Computed values

## zirconium monotelluride (P4/nmm), (001) biaxial strain, ε = +1.2%
rVV10 results
lowest Γ-point phonon frequency excluding acoustic modes (imaginary reported as negative): 57.17 1/cm